formula, symmetry, case, theory, unpaired-spin count for q = +1, unpaired-spin count for q = 0, unpaired-spin count for q = -1
chalcopyrite CuGaTe2, I-42d, interstitial Te, r2SCAN+rVV10 with HSE06 band edges, 1, 0.00, 1